Calculated properties

[DFT-r2SCAN] orthorhombic VAs(010) [Cmcm, #63], top layer As, then 2 V: tensile surface stress τ averaged over in-plane directions = 0.5 N/m
[DFT-r2SCAN] NiAs-type RhBi [P63/mmc], (10-11) surface, ending in half a plane of Rh over Bi: tensile surface stress τ averaged over in-plane directions = 0.4 N/m
[DFT-r2SCAN] tetragonal Ba5Si3(100) [P4/ncc, #130], top layer Ba, then Ba and Si: tensile surface stress τ averaged over in-plane directions = 0.4 N/m
[DFT-r2SCAN] orthorhombic HfAs2(210) [Pnma, #62], top layer Hf, then As: tensile surface stress τ averaged over in-plane directions = 2.1 N/m
[DFT-r2SCAN] orthorhombic Mn2Ir(010) [Cmcm, #63], top layer Mn, then Ir: tensile surface stress τ averaged over in-plane directions = 2.3 N/m
[DFT-r2SCAN] orthorhombic SrCaZnAsP(100) [Cmc2_1, #36], top layer SrCaZnAsP, then SrCaZnAsP: tensile surface stress τ averaged over in-plane directions = -0.2 N/m
[DFT-r2SCAN] NdFe2Si2 [I4/mmm], (101) surface, ending in half a plane of Nd over Fe: tensile surface stress τ averaged over in-plane directions = 0.2 N/m
[DFT-r2SCAN] monoclinic LaY5S6(001) [C2/m, #12], top layer a half layer of LaY2, then 3 S: tensile surface stress τ averaged over in-plane directions = 0.3 N/m
[DFT-r2SCAN] orthorhombic Sc2CrB6(010) [Pbam, #55], top layer a half layer of B, then a half layer of B and B: tensile surface stress τ averaged over in-plane directions = 0.9 N/m
[r2SCAN+rVV10] ThSb [Fm-3m], (110) surface, ending in half a plane of ThSb over ThSb: tensile surface stress τ averaged over in-plane directions = 1.2 N/m
[DFT-r2SCAN] orthorhombic SrIrSi2(110) [Cmcm, #63], top layer Sr, then Si: tensile surface stress τ averaged over in-plane directions = 0.8 N/m
[r2SCAN+rVV10] monoclinic In2ZrF6(110) [C2/m, #12], top layer In, then F: tensile surface stress τ averaged over in-plane directions = 0.2 N/m
[DFT-r2SCAN] orthorhombic TaNiP(100) [Pnma, #62], top layer Ta, then Ni: tensile surface stress τ averaged over in-plane directions = -1.3 N/m
[DFT-r2SCAN] Al2SiO [I-42d], (110) surface, ending in Al over SiO: tensile surface stress τ averaged over in-plane directions = 0.0 N/m
[DFT-r2SCAN] tetragonal Ga2GeS(110) [I-42d, #122], top layer Ga2GeS, then Ga2GeS: tensile surface stress τ averaged over in-plane directions = 0.6 N/m
[r2SCAN+rVV10] monoclinic AgOCN(100) [P2_1/m, #11], top layer O, then C: tensile surface stress τ averaged over in-plane directions = 0.1 N/m
[DFT-r2SCAN] W4O10(PO4) [P212121], (001) surface, ending in O over WO, O, O and W: tensile surface stress τ averaged over in-plane directions = -1.0 N/m
[r2SCAN+rVV10] orthorhombic Ca5Ga2Sb6(010) [Pbam, #55], top layer a half layer of Ca, then Ca and Sb: tensile surface stress τ averaged over in-plane directions = 0.4 N/m
[DFT-r2SCAN] AgScCr2O8·2H2O [P-1], (010) surface, ending in H over half a plane of O2H2 and O: tensile surface stress τ averaged over in-plane directions = 1.1 N/m
[DFT-r2SCAN] hexagonal Mg3Ir(10-10) [P6_3cm, #185], top layer Mg, then MgIr, Mg and Mg3Ir: tensile surface stress τ averaged over in-plane directions = 0.7 N/m
[DFT-r2SCAN] tetragonal HfRhCu2(112) [I4/mmm, #139], top layer HfRhCu2, then HfRhCu2: tensile surface stress τ averaged over in-plane directions = 2.5 N/m
[DFT-r2SCAN] tetragonal PtSi(001) [P4/nmm, #129], top layer Pt, then Si: tensile surface stress τ averaged over in-plane directions = 2.5 N/m
[DFT-r2SCAN] hexagonal YbCuPb(0001) [P6_3/mmc, #194], top layer a half layer of Yb, then CuPb: tensile surface stress τ averaged over in-plane directions = 0.1 N/m
[DFT-r2SCAN] trigonal Ti10Si7(10-10) [P-31m, #162], top layer 2 Si, then 2 Ti: tensile surface stress τ averaged over in-plane directions = 2.6 N/m
[DFT-r2SCAN] rhombohedral EuBN2(10-11) [R-3c, #167], top layer a half layer of N, then BN, Eu, EuBN2, Eu, BN, 2 N and BN: tensile surface stress τ averaged over in-plane directions = -0.7 N/m
[DFT-r2SCAN] tetragonal SrCu2Ge2(101) [I4/mmm, #139], top layer a half layer of Sr, then Cu: tensile surface stress τ averaged over in-plane directions = 0.9 N/m
[DFT-r2SCAN] monoclinic Na2Cu2ZrS4(20-1) [C2/m, #12], top layer Cu, then Na: tensile surface stress τ averaged over in-plane directions = 0.0 N/m
[r2SCAN+rVV10] tetragonal Ag2MgSiTe4(001) [I-42m, #121], top layer a half layer of Ag, then 2 Te: tensile surface stress τ averaged over in-plane directions = 0.1 N/m
[DFT-r2SCAN] monoclinic BaSn2O3(111) [C2/c, #15], top layer Sn, then Ba: tensile surface stress τ averaged over in-plane directions = 0.4 N/m
[r2SCAN+rVV10] monoclinic Sb2F7(011) [P2_1/m, #11], top layer a half layer of F, then a half layer of F and F: tensile surface stress τ averaged over in-plane directions = 0.1 N/m
[r2SCAN+U+rVV10] Sr2FeO3Br [P4/nmm], (001) surface, ending in Br over Sr: tensile surface stress τ averaged over in-plane directions = 0.5 N/m
[DFT-r2SCAN] Sn2P2S6 [Pc], (010) surface, ending in half a plane of S over half a plane of S and SnP: tensile surface stress τ averaged over in-plane directions = -0.1 N/m